Calculated properties

According to DFT-LDA, GdCo3B2 (space group P6/mmm) has a density of states within about 0.4 eV of the Fermi energy of 0.545 states/eV per atom, a near-EF spin polarization of 2.87 % and a highest spin moment of any atom of 6.885 Bohr magnetons.

According to DFT (PBEsol), a neutral Ta self-interstitial in ordered Ta0.5Nb0.5P (space group Cm) (supercell of 36 atoms) has a density of states within about 0.4 eV of the Fermi energy of 0.330 states/eV per atom.

At the r2SCAN+rVV10 level, W3MoS4Te4 (space group Pm) shows a density of states within about 0.4 eV of the Fermi energy of 0.275 states/eV per atom.

According to rev-vdW-DF2, the neutral Zr vacancy in ordered Hf0.6Zr0.4N (space group C2/m) (supercell of 30 atoms) has a density of states within about 0.4 eV of the Fermi energy of 0.260 states/eV per atom.

According to DFT (r2SCAN), TiTaAl2 (space group P2/m) has a density of states within about 0.4 eV of the Fermi energy of 0.802 states/eV per atom.

At the PW91 level, Ga incorporated on the In sublattice in Cu3Au-type Pt3In (site fraction 1/8) shows a density of states within about 0.4 eV of the Fermi energy of 0.650 states/eV per atom.

According to DFT (PBE), P incorporated on the C sublattice (next to 3 Ta and 3 Ti) in TiTaNbC3 (space group P3m1) (with 8.33% phosphorus) has a density of states within about 0.4 eV of the Fermi energy of 0.336 states/eV per atom.

At the optB88-vdW level, Sn incorporated on the W sublattice (site 1 of 2) in ordered W0.25Mo0.75N (space group Cm) (site fraction 1/4) shows a density of states within about 0.4 eV of the Fermi energy of 0.386 states/eV per atom.

According to PBE+D3(BJ), N substituting for S in WMoO2S2 (space group P-6m2) (1 in 8) has a density of states within about 0.4 eV of the Fermi energy of 0.203 states/eV per atom.

At the PBE+U level, N substituting for O in CuO (space group P42/mmc) (1 in 16) shows a density of states within about 0.4 eV of the Fermi energy of 0.488 states/eV per atom.

According to DFT (PBE), Br substituting for Te (7-fold site) in Rh3Te2 (space group Cmcm) (25% Br) has a density of states within about 0.4 eV of the Fermi energy of 0.717 states/eV per atom.

According to r2SCAN+rVV10, Fe incorporated on the Co sublattice in CoAgCu2 (space group P3m1) (with 11.1% iron) has a density of states within about 0.4 eV of the Fermi energy of 0.451 states/eV per atom, a near-EF spin polarization of -36.39 %, a total magnetization of the cell of 18.03 Bohr magnetons and a highest spin moment of any atom of 3.163 Bohr magnetons.

According to DFT (PBEsol), neutral interstitial C in PdNiSi4 (space group R-3m) (supercell of 24 atoms) has a density of states within about 0.4 eV of the Fermi energy of 0.293 states/eV per atom.

According to DFT (PBEsol), Ir2PtPdSi4 (space group Pm) has a density of states within about 0.4 eV of the Fermi energy of 0.175 states/eV per atom.

At the DFT (PBEsol) level, N incorporated on the C sublattice (site 4 of 5) in Hf2Ta2VC5 (space group R3m) (with 6.67% nitrogen) shows a density of states within about 0.4 eV of the Fermi energy of 0.306 states/eV per atom.

At the DFT-LDA level, a neutral Sb interstitial in SbOBr3 (space group C2/m) (30-atom cell) (remark: doubtful: the average over energy may be far from the value at the Fermi level itself, and can even change the other way) shows a density of states within about 0.4 eV of the Fermi energy of 0.326 states/eV per atom.

At the DFT (PBE) level, the neutral Ti vacancy (site 1 of 2) in TiWN2 (space group Cm) (supercell of 24 atoms) (remark: doubtful) shows a density of states within about 0.4 eV of the Fermi energy of 0.250 states/eV per atom.

At the PW91 level, Ga substituting for Al (site 1 of 3) in HfAl3 (space group C2/m) (1 in 24) shows a density of states within about 0.4 eV of the Fermi energy of 0.266 states/eV per atom.

According to DFT (r2SCAN), As incorporated on the Se sublattice in TaMoS2Se2 (space group P-6m2) (site fraction 1/8) (remark: doubtful) has a density of states within about 0.4 eV of the Fermi energy of 0.496 states/eV per atom.

According to DFT (PBE), an ultrathin sheet of VOCl has a density of states within about 0.4 eV of the Fermi energy of 0.718 states/eV per atom, a near-EF spin polarization of 99.26 % and a highest spin moment of any atom of 1.800 Bohr magnetons.

According to DFT (PBE), the neutral N vacancy (next to 4 Hf and 2 Ti) in HfTi2N3 (space group I4/mmm) (supercell of 30 atoms) has a density of states within about 0.4 eV of the Fermi energy of 0.410 states/eV per atom.

According to DFT (PBE), NiCoSi4 (space group R-3m) has a density of states within about 0.4 eV of the Fermi energy of 0.203 states/eV per atom.

According to DFT (PBEsol), Ge7C (space group P-3m1) has a density of states within about 0.4 eV of the Fermi energy of 0.131 states/eV per atom.

At the DFT-LDA level, Ti6AlSiC4 (space group P-6m2) shows a density of states within about 0.4 eV of the Fermi energy of 0.318 states/eV per atom.